First-principles data

Formula  System  Theory  Remark  Common logarithm of the reaction rate in s⁻¹ per open site under 1 Torr of reactant gas at 100 °C  Common logarithm of the reaction rate in s⁻¹ per open site under 1 Torr of reactant gas at 200 °C  Common logarithm of the reaction rate in s⁻¹ per open site under 1 Torr of reactant gas at 300 °C  Common logarithm of the reaction rate in s⁻¹ per open site under 1 Torr of reactant gas at 400 °C  log10(k/s⁻¹) from the adsorbed state at 100 °C  log10(k/s⁻¹) from the adsorbed state at 200 °C
amorphous SiO2 with a surface OH density of 4.1 nm⁻²  reaction (O)2SiH(NMe2)* + H2O → (O)2SiH(OH)* + HNMe2 (co-reactant's ligand exchange; following O-H* + SiH(NMe2)3 → O-SiH(NMe2)2* + HNMe2 and then O-H* + O-SiH(NMe2)2* → (O)2SiH(NMe2)* + HNMe2; the grafted Si is bonded to two O of the surface), 1.45 nm² supercell  transition-state theory on rev-vdW-DF2//r²SCAN+rVV10  r2SCAN+rVV10 missed its lab check on barriers; one patch of a glass that a learned potential made  -0.2  0.1  0.3  0.5  4.3  5.9